Calculated properties

r2SCAN+rVV10 gives the reaction GeH3C4H9(g) → GeH2C4H9* + H* (dissociative adsorption) at the two atoms of one dimer (bare Si and bare Si) on clean Si(001) 2×1 (2.36 nm² cell) a d(Ge-Si) of the new bond, product of 2.38 angstrom and a d(H-Si) of the new bond, product of 1.49 angstrom.
LAK on r2SCAN geometries gives an O atom (bonded to 2 Ga and 1 Zn; 3.23 Å from the defect) at interstitial H (charge -1; as a hydroxyl; nearest metals Ga at 2.3 Å, Ga at 2.4 Å, Ga at 2.5 Å, In at 2.5 Å and In at 2.8 Å) in amorphous 2:3:1 indium-gallium-zinc oxide (remark: such values missed their lab check; a learned potential made the glass; it may ionize in a larger cell; metals trap two of the electrons, and in HSE06 such forms are almost never as stable as charge +1) a C_Q(¹⁷O) of 5.06 MHz.
r2SCAN+rVV10 predicts that the reaction Mo(CO)6 → Mo(CO)5* + CO at a full inhibitor layer of HCOOH (bound by HCOOH + OH* → CHO2* + H2O; 4.1 per nm²) on non-crystalline SiO<sub>2</sub> with 4.1 surface OH groups per square nanometer (1.45 nm² cell) (remark: not checked against measurements; one patch of a glass that a learned potential made; the separated products may be too high; the slab has a lower form) has an overall reaction energy, separated reactants to separated products of 0.91 eV.
r2SCAN-D4//ωB97X-D3(BJ) predicts that the gas-phase ion-pair formation e⁻ + Me2SO2 → CH3SO2⁻ + CH3⁺ + e⁻ (parent molecule: dimethyl sulfone) (remark: not checked against measurements) has an E<sub>th</sub> (thermochemical, 0 K) of 10.64 eV.